## cubic Y2O3 (Ia-3)
HSE06 results
computed energy gap: 5.69 eV
experimental value: band gap = 5.6 eV (approximate value)